First-principles data

Calculations on Hg2SnTe2Se2 in P2 (at 6 GPa) with mBJ yield a computed band gap of 0.44 eV.
With sX-LDA, we obtain for indium bismuth antimonide (In4BiSb3) in I4mm (at 1 GPa) a computed band gap of 0.00 eV.
With GW (G0W0 from HSE06), we obtain for strontium oxide (SrO2) in Cmcm (+0.75% uniaxial strain along [001]) a computed band gap of 5.76 eV.
With GGA-PBEsol, we obtain for AgAu2TeSe3Br in Cm a computed band gap of 0.57 eV.